monoclinic Al6N4AsP [No. 8]; DFT (PBEsol); formation energy -1.0 eV/atom
orthorhombic K4Ag2SbBi [No. 38], neutral vacancy on the Sb sublattice (V_Sb), pure-element reservoirs, 32-atom supercell; DFT (PBEsol) (remark: doubtful); formation energy 2.6 eV